Computed values

Mn₂CoPt₉ in P-3m1 / r2SCAN meta-GGA (remark: not the ground state) / magnetic moment per atom: 1.02 μ_B/atom
CoNiHg₂ in P4/mmm / r2SCAN meta-GGA (remark: not the ground state) / magnetic moment per atom: 0.44 μ_B/atom
NbNi in P4/mmm, on the lattice of NbPt / TPSS / magnetic moment per atom: 0.00 μ_B/atom
α-oxygen (O), at 1.5 GPa / MN15-L / magnetic moment per atom: 1.00 μ_B/atom
Ni₃Ag in Pmm2 / DFT (PBEsol) / magnetic moment per atom: 0.38 μ_B/atom
ZnMnF₆ in R-3 / MVS / magnetic moment per atom: 0.38 μ_B/atom [experiment: saturation moment per atom = 0.359 μB (LiSbF6 type, 4.2 K, magnetization vs 1/H)]
TaWCo4 in Cmmm / vdW-DF2 / magnetic moment per atom: 0.41 μ_B/atom
Ag₂CdVTe₄ in I-42m, -1.5% uniaxial strain along [001] / HSE06 hybrid DFT / magnetic moment per atom: 0.13 μ_B/atom
W2Ru2GeSi7 in P4mm / r2SCAN+D3(BJ)-ATM / magnetic moment per atom: 0.03 μ_B/atom
Hf₃MnO in Pm-3m / r2SCAN meta-GGA / magnetic moment per atom: 0.55 μ_B/atom
CuAgMnSnSe₄ in I-4 / HSE06 hybrid DFT / magnetic moment per atom: 0.62 μ_B/atom
Zn2VO4 in C2/m / HISS / magnetic moment per atom: 0.14 μ_B/atom
CsRb3Fe2O4 in Amm2 / BEEF-vdW / magnetic moment per atom: 0.80 μ_B/atom
YCo₂NiB in P4/mmm, on the lattice of YRh2NiB / HISS / magnetic moment per atom: 0.76 μ_B/atom
EuIrGe₂ in R-3m / DFT (PBEsol) / magnetic moment per atom: 1.67 μ_B/atom
monoclinic wolframite-type CuWO₄, +1% biaxial strain in the (010) plane / DFT-LDA (remark: not the ground state) / magnetic moment per atom: 0.14 μ_B/atom
CoCu in Pm-3m / r2SCAN meta-GGA / magnetic moment per atom: 0.89 μ_B/atom
NiWF₆ in R-3 / r2SCAN meta-GGA / magnetic moment per atom: 0.00 μ_B/atom
PdNi₂Al in P4/mmm, -0.5% uniaxial strain along [001] / HISS (remark: doubtful: the cell isn't fully relaxed) / magnetic moment per atom: 0.52 μ_B/atom
VRhSb in F-43m, at 7.5 GPa / r2SCAN+SOC / magnetic moment per atom: 0.33 μ_B/atom
Sn2MnTe4 in C2/m / rVV10 / magnetic moment per atom: 0.54 μ_B/atom
AgFeO₂ in I-42d / HISS / magnetic moment per atom: 0.00 μ_B/atom
C1b MnRhSb / PBEsol+SOC / magnetic moment per atom: 1.12 μ_B/atom [experiment: saturation moment per atom = 1.21 μB (C1_b half-Heusler)]
Ba₃Fe₂PbO₉ in P-3m1 / vdW-DF2 (remark: not the ground state) / magnetic moment per atom: 0.51 μ_B/atom